r2SCAN+rVV10 shifted to the HSE06 gap run on triclinic C10H13CuN3O6 (P-1, #2) finished: onset of direct absorption at 1 per μm = 3.91 eV, calculated onset above band gap = 0.32 eV, onset of direct absorption at 10 per μm = 4.63 eV, direct absorption at 589 nm = 0.00 per μm, efficiency of an ideal solar cell 0.5 μm thick by direct absorption = 0.2 %
DFT (r2SCAN) run on BaSr3Cu (Pm-3m) finished: states at the Fermi level = 0.81 per eV per atom
DFT (r2SCAN) run on orthorhombic FeNi (Pmmn, #59) finished: mean Bader basin volume (Fe) = 11.0 Å³, mean Bader basin volume (Ni) = 11.5 Å³
r2SCAN+U shifted to the HSE06 gap run on InU3O10 (P-1) finished: calculated onset above band gap = 0.02 eV, onset of direct absorption at 10 per μm = 4.22 eV, direct absorption at 589 nm = 0.00 per μm, efficiency of an ideal solar cell 0.5 μm thick by direct absorption = 2.0 %